First-principles data

Crystal	Symmetry	Theory	Largest spin magnetic moment in an atom-centered sphere [μ_B]
Mg5VI12	C2/m	r²SCAN+U+rVV10	2.69